Computed values

clean, 2×1-reconstructed (001) face of silicon, band of the Si-H stretch of SiH3 bonded to Si (the higher in wavenumber of 2 such; one mode per cell) at the reacting site after the step Si2H6(g) → Si2H5* + H* (at the two atoms of one dimer (bare Si and bare C)), lateral cell size 2.4 nm² / DFT (PBEsol) (remark: the product may have lower forms) / average interatomic distance in the bonds that stretch 1.503 Å